According to DFT-r2SCAN, BiNaP2S6 (P21) has a density of 3.51 g/cm³, an energy above competing phases of 6 meV/atom and a cohesive energy of 3.36 eV/atom.
According to DFT-r2SCAN, Ca2AsBr (R-3m) has a density of 3.44 g/cm³ and an energy above competing phases of 8 meV/atom.
According to r²SCAN+rVV10, YSCl (Pmmn) has a density of 3.27 g/cm³, an energy above competing phases of 13 meV/atom and a cohesive energy of 5.46 eV/atom.
In experiments on CuS (P63/mmc), the cohesive energy is 670.2 kJ/mol, or 3.473 eV per atom (298.15 K, atomisation enthalpy at 298 K). In experiments on CuS (covellite, P63/mmc), the density is 4.6 g/cm³. At the DFT-r2SCAN level, CuS (P-3m1) shows a density of 4.72 g/cm³, an energy above competing phases of -29 meV/atom, a cohesive energy of 3.71 eV/atom and a states at Fermi level of 0.56 per eV per atom.
According to DFT-r2SCAN, RhNa2H5 (P4/mmm) has a density of 2.80 g/cm³, an energy above competing phases of 29 meV/atom and a cohesive energy of 2.74 eV/atom.
According to DFT-r2SCAN, PtCu3 (Pm-3m) has a density of 12.75 g/cm³, an energy above competing phases of -21 meV/atom and a states at Fermi level of 0.39 per eV per atom.
According to DFT-r2SCAN, Pb2OsZr6 (P-62m) has a density of 9.41 g/cm³, an energy above competing phases of 3 meV/atom, a cohesive energy of 5.68 eV/atom and a states at Fermi level of 1.09 per eV per atom.
According to r²SCAN+rVV10, K5CsO2I2 (P4/mmm) has a density of 3.29 g/cm³, an energy above competing phases of 39 meV/atom and a cohesive energy of 2.81 eV/atom.
According to r²SCAN+D4, RhTe3 (Pnnm) has a density of 7.81 g/cm³, an energy above competing phases of 2 meV/atom and a states at Fermi level of 0.06 per eV per atom.
At the DFT-r2SCAN level, Hg16Pb7Se5 (P4/mmm) shows a density of 10.86 g/cm³, a cohesive energy of 1.63 eV/atom and a states at Fermi level of 0.30 per eV per atom.
At the DFT-r2SCAN level, Mg3CaLi2 (P6/mmm) shows a density of 1.38 g/cm³, an energy above competing phases of 66 meV/atom, a cohesive energy of 1.75 eV/atom and a states at Fermi level of 0.57 per eV per atom.
According to DFT-r2SCAN, WHg2Te2O8 (P-1) has a density of 6.56 g/cm³, an energy above competing phases of 45 meV/atom and a cohesive energy of 4.03 eV/atom.
At the DFT-r2SCAN level, TlAuAs2 (C2/m) shows a density of 8.33 g/cm³, an energy above competing phases of 45 meV/atom and a states at Fermi level of 0.10 per eV per atom.
At the r²SCAN+rVV10 level, TiTe (P4/nmm) shows a density of 6.44 g/cm³, a cohesive energy of 4.50 eV/atom and a states at Fermi level of 0.467 per eV per atom.
Experimentally, AuSn4 (η, PtSn4 type, Aea2) has a density of 9.2 g/cm³. At the r²SCAN+rVV10 level, AuSn4 (P4/mcc) shows a density of 9.01 g/cm³, an energy above competing phases of 130 meV/atom, a cohesive energy of 3.47 eV/atom and a states at Fermi level of 0.42 per eV per atom.
At the DFT-r2SCAN level, Zn2Li2GeTe5 (C2) shows a density of 4.79 g/cm³, an energy above competing phases of 16 meV/atom and a cohesive energy of 2.72 eV/atom.
At the r²SCAN+rVV10 level, AsPS3 (R3m) shows a density of 3.49 g/cm³, an energy above competing phases of 236 meV/atom and a cohesive energy of 3.15 eV/atom.
At the DFT-r2SCAN level, SnBa3N (P4/mmm) shows a density of 5.32 g/cm³, a cohesive energy of 3.52 eV/atom and a states at Fermi level of 0.673 per eV per atom.
At the DFT-r2SCAN level, HgMg2 (P4/nmm) shows a density of 6.31 g/cm³, an energy above competing phases of 56 meV/atom, a cohesive energy of 1.46 eV/atom and a states at Fermi level of 0.41 per eV per atom.
According to r²SCAN+U, CrSrF6 (P-1) has a density of 4.27 g/cm³ and an energy above competing phases of -63 meV/atom.
According to r²SCAN+rVV10, Sn2SrSe3 (P-3m1) has a density of 5.48 g/cm³, an energy above competing phases of 71 meV/atom and a cohesive energy of 3.87 eV/atom.
According to DFT-r2SCAN, wolframite-type TaScO4 has a density of 6.89 g/cm³, an energy above competing phases of -71 meV/atom and a cohesive energy of 7.37 eV/atom.
At the r²SCAN+rVV10 level, VCs3O3Se (R3c) shows a density of 4.26 g/cm³, an energy above competing phases of 26 meV/atom and a cohesive energy of 4.49 eV/atom.
According to r²SCAN+rVV10, MnK2SbCl (P4/nmm) has a density of 3.19 g/cm³, an energy above competing phases of 18 meV/atom and a cohesive energy of 3.11 eV/atom.